Calculations on Ce-doped polar orthorhombic Hf0.5Zr0.5O2 (Pca2₁) with Ce on 6.25% of cation sites ((001) film with εxx = εyy = -1% in the film plane, one Hf15Zr15Ce2O64 SQS supercell, all polar units switched together via the tetragonal phase) with PBEsol (remark: not checked against measurements) yield a transition-state energy for polarization switching, relative to the initial polar state of 47.4 meV per formula unit, an energy offset of the reversed-polarization state from the starting state, without dopant migration of 2.7 meV per formula unit and a half of the polarisation reversal 2P_s along the c-axis of 54.5 μC/cm2.